MoPBr in P6$_3$mc, 2D form, 1 layer by PET-MAD-S 1.6+D3(BJ) (machine-learned potential) -> heat of formation -0.3 eV per atom
WNbO$_4$ in Cm, 2D form, 1 layer by DFT (PBE) (remark: doubtful: it includes the strain energy of another functional's geometry) -> heat of formation -2.0 eV per atom
SnMg$_2$S$_3$ in P$\bar{3}$m1 by PET-OMat-S (machine-learned potential) -> heat of formation -1.0 eV per atom
AlNiPdMn in P4mm by DFT (PBE) -> heat of formation -0.4 eV per atom
In8Te2Se5S in Pm by MACE-MPA-0+D3(BJ) (machine-learned potential) -> heat of formation -0.5 eV per atom
Ti$_3$HfSi$_8$ in C222 by optB88-vdW (remark: doubtful: it includes the strain energy of another functional's geometry) -> heat of formation -0.4 eV per atom
Mg3WO6 in P21/c by r2SCAN meta-GGA -> heat of formation -2.8 eV per atom
aluminum orthoniobate in Cmmm by DFT (PBE) -> heat of formation -2.8 eV per atom